Calculated properties

Calculations on Zn3Na (Pm-3m, no. 221) with PBE+D3(BJ) (remark: without LO-TO splitting) yield a maximum zone-center phonon frequency (no LO-TO splitting) of 249 cm-1.

In experiments on C (Fd-3m), the highest zone-centre phonon is 1332 cm⁻¹ (diamond, single crystal, T2g, Raman). With PBEsol, we obtain for diamond (carbon) (remark: without LO-TO splitting) a maximum zone-center phonon frequency (no LO-TO splitting) of 1306 cm-1.